Simulation summary

Crystal  Space group  Functional  Remark  Energy of mixing from CaMgSn and CaMgGe in the P4/nmm structure [meV/atom]
Ca4Mg4SnGe3  I4mm  optB86b-vdW  doubtful: it includes the strain energy of another functional's geometry  10.53